{"compound": "cubic Ta", "space_group": "#229", "system": "Ag randomly substituted for Ta, 6.0 per 100 lattice sites", "method": "GGA-PBEsol", "typical nearest-neighbour Ag–Ag separation [angstrom]": 3.63, "typical distance d(Ag–Ta) to the closest Ta atom [angstrom]": 2.84, "typical nearest-neighbour Ta–Ta separation [angstrom]": 2.80}